Calculated properties

| Formula | Symmetry | Theory | Result |
|---|---|---|---|
| rhombohedral UEu3S6 | R-3 | r²SCAN+rVV10 | nearest neighbours (U–S) 2.61 Å; nearest neighbours (Eu–S) 2.84 Å |
| hexagonal VNbSe4 | P-6m2 | r²SCAN+rVV10 | nearest neighbours (V–Se) 2.51 Å; nearest neighbours (Nb–Se) 2.59 Å |
| orthorhombic Zn3Mg8Ca3 | Immm | DFT-r2SCAN | nearest neighbours (Mg–Zn) 2.74 Å; nearest neighbours (Ca–Zn) 3.13 Å; nearest neighbours (Ca–Mg) 3.39 Å |
| Li2PbUSe4 | P2/m | DFT-r2SCAN | nearest neighbours (U–Se) 2.79 Å; nearest neighbours (Li–Se) 2.81 Å; nearest neighbours (Pb–Se) 3.03 Å |
| orthorhombic Pu2P3N7 | P2_12_12 | DFT-r2SCAN | nearest neighbours (P–N) 1.58 Å; nearest neighbours (Pu–N) 2.38 Å |
| Ca2Pt2Zn | C2/c | DFT-r2SCAN | nearest neighbours (Pt–Zn) 2.55 Å; nearest neighbours (Ca–Pt) 2.99 Å |
| triclinic NaZn(OH)3·3H2O | P-1 | r²SCAN+rVV10 | nearest neighbours (O–H) 0.97 Å; nearest neighbours (Zn–O) 1.95 Å; nearest neighbours (Na–O) 2.29 Å |
| Tl2Cu2PuSe4 | C2/m | r²SCAN+rVV10 | nearest neighbours (Cu–Se) 2.44 Å; nearest neighbours (Pu–Se) 2.83 Å; nearest neighbours (Tl–Se) 3.25 Å |